Computed values

Within r2SCAN, CaGaNi2 (R-3m, rhombohedral) is found to have a spectral width of the hyperbolic regime of 0.34 eV and an avg. Im ε_inter for λ from 800 to 2500 nm of 11.
Co8Cu (I4/mmm, tetragonal) was studied in r2SCAN, where its spectral width of the hyperbolic regime equals 0.00 eV and its avg. Im ε_inter for λ from 800 to 2500 nm equals 34.
Within r2SCAN, Al2MgSr (Cmcm, orthorhombic) is found to have a spectral width of the hyperbolic regime of 0.00 eV and an avg. Im ε_inter for λ from 800 to 2500 nm of 38.
Within r2SCAN, Mg4Pd (I41/a) is found to have a spectral width of the hyperbolic regime of 0.00 eV and an avg. Im ε_inter for λ from 800 to 2500 nm of 65.
Within r2SCAN, Al2CuLaPt (P4/nmm, tetragonal) is found to have a spectral width of the hyperbolic regime of 0.00 eV and an avg. Im ε_inter for λ from 800 to 2500 nm of 37.
Ba2Pd5Si4 (Fmmm, orthorhombic) was studied in r2SCAN, where its spectral width of the hyperbolic regime equals 0.00 eV and its avg. Im ε_inter for λ from 800 to 2500 nm equals 29.
AgMg4 (I4/m, tetragonal) was studied in r2SCAN, where its spectral width of the hyperbolic regime equals 0.00 eV and its avg. Im ε_inter for λ from 800 to 2500 nm equals 52.
Within r2SCAN+rVV10, PdPrSb2 (P4/nmm, tetragonal) is found to have a spectral width of the hyperbolic regime of 0.00 eV and an avg. Im ε_inter for λ from 800 to 2500 nm of 38.
Zn7Zr (P4/mmm, tetragonal) was studied in r2SCAN, where its spectral width of the hyperbolic regime equals 0.00 eV and its avg. Im ε_inter for λ from 800 to 2500 nm equals 25.
Ni5SiS2 (I4/mmm) was studied in r2SCAN+rVV10, where its spectral width of the hyperbolic regime equals 0.00 eV and its avg. Im ε_inter for λ from 800 to 2500 nm equals 31.
La8Zn2Ga (C2/m) was studied in r2SCAN, where its spectral width of the hyperbolic regime equals 0.00 eV and its avg. Im ε_inter for λ from 800 to 2500 nm equals 56.
Within r2SCAN, AlCuGaMg3Y3 (P-6, hexagonal) is found to have a spectral width of the hyperbolic regime of 0.00 eV and an avg. Im ε_inter for λ from 800 to 2500 nm of 38.